First-principles data

formula & space group & method & remark & result \\
\hline
lutetium neptunium oxide Lu$_{6}$NpO$_{12}$ & R$\bar{3}$, No. 148 & r2SCAN shifted to the HSE06 gap & - & n(E ⊥ c) at 589 nm 2.10; c-axis refractive index at 589 nm 2.05 \\
rubidium potassium technetium chloride RbKTcCl$_{6}$ & P$\bar{3}$1c, No. 163 & r2SCAN+rVV10 shifted to the HSE06 gap & - & n(E ⊥ c) at 589 nm 1.81; c-axis refractive index at 589 nm 1.82 \\
ordered Mn$_{3}$Ge$_{0.5}$Si$_{0.5}$ & Amm2, No. 38 & r2SCAN & metallic, and in good metals electrons carry most of the heat & bulk/shear modulus ratio 1.40; longitudinal sound velocity v$_{L}$ 5.28 km s⁻¹; v$_{t}$ 3.20 km s⁻¹; average elastic wave velocity v$_{m}$ 3.53 km s⁻¹; characteristic Debye temperature Θ 446 K; minimum lattice thermal conductivity 1.2 W/(m K) \\
calcium ruthenium trioxide (CaRuO$_{3}$) & R$\bar{3}$c, No. 167 & r2SCAN & - & principal component of the electric field gradient at the calcium site 3.55 ×10²¹ V/m²; quadrupole asymmetry parameter for calcium 0.00; magnitude of the Ca quadrupole coupling constant 3.50 MHz; highest nuclear quadrupole resonance frequency of calcium 0.751 MHz; principal component of the electric field gradient at the ruthenium site -1.18 ×10²¹ V/m²; quadrupole asymmetry parameter for ruthenium 0.00 \\
HfZr2TiN & P4/mmm & r2SCAN & - & principal component of the electric field gradient at the nitrogen site -1.50 ×10²¹ V/m²; quadrupole asymmetry parameter for nitrogen 0.00; magnitude of the N quadrupole coupling constant 0.744 MHz; highest nuclear quadrupole resonance frequency of nitrogen 0.558 MHz \\
Sr$_{2}$H$_{3}$Br & P$\bar{3}$m1, No. 164 & HSE06 & - & computed E$_{g}$ 3.03 eV \\
bismuth magnesium platinum oxide Bi$_{2}$MgPtO$_{6}$ & P2$_{1}$/c, No. 14 & r2SCAN & - & E(VB) − E(VB−1) 0.00 eV \\
strontium iridium zinc germanide Sr$_{2}$Ir$_{3}$ZnGe$_{4}$ & P$\bar{4}$m2, No. 115 & r2SCAN & - & strontium 4d density of states at the Fermi energy per eV per strontium atom 0.51; iridium 5d density of states at the Fermi energy per eV per iridium atom 0.77; zinc 3d density of states at the Fermi energy per eV per zinc atom 0.019; germanium 4s density of states at the Fermi energy per eV per germanium atom 0.040; germanium 4p density of states at the Fermi energy per eV per germanium atom 0.48 \\
GeCPH6Cl3 & P1 & r2SCAN with spin–orbit coupling & - & VB spin splitting 6 meV; valence-band linear Rashba/Dresselhaus spin-splitting coefficient 0.14 eV Å; conduction-electron spin splitting 86 meV \\
LaCoIn$_{4}$ intermetallic & Pmma, No. 51 & r2SCAN & - & La 5d orbital occupancy per atom 2.2; occupied La 5d band center relative to the Fermi level -2.47 eV; La 4f orbital occupancy per atom 0.2; occupied La 4f band center relative to the Fermi level -1.49 eV; Co 3d orbital occupancy per atom 8.0; occupied Co 3d band center relative to the Fermi level -1.79 eV \\
rubidium silver yttrium fluoride RbAgYF$_{5}$ & C2/c, No. 15 & r2SCAN & - & avg. Bader charge (Rb) 0.91 e; avg. Bader charge (Ag) 0.76 e; avg. Bader charge (Y) 2.38 e; avg. Bader charge (F) -0.81 e \\
yttrium magnesium titanium sulfide Y$_{3}$Mg$_{2}$TiS$_{8}$ & R$\bar{3}$m, No. 166 & r2SCAN & - & bulk/shear modulus ratio 2.54; longitudinal sound velocity v$_{L}$ 5.79 km s⁻¹; v$_{t}$ 2.94 km s⁻¹; average elastic wave velocity v$_{m}$ 3.30 km s⁻¹; characteristic Debye temperature Θ 343 K; minimum lattice thermal conductivity 0.79 W/(m K) \\
HfNiRh$_{2}$ intermetallic & P4/mmm, No. 123 & r2SCAN & - & volume per atom 14.3 A^3/atom \\
Sr$_{2}$Cu$_{3}$ZnAl$_{4}$ intermetallic & P$\bar{4}$m2, No. 115 & r2SCAN & - & volume per atom 19.5 A^3/atom \\
yttrium cadmium neptunium oxide YCd$_{2}$NpO$_{6}$ & R3, No. 146 & r2SCAN+U & - & volume per atom 14.3 A^3/atom \\
dipotassium hexabromoplatinate (K$_{2}$PtBr$_{6}$) & C2/m, No. 12 & r2SCAN & - & bandgap (r2SCAN, SOC not included) 1.45 eV \\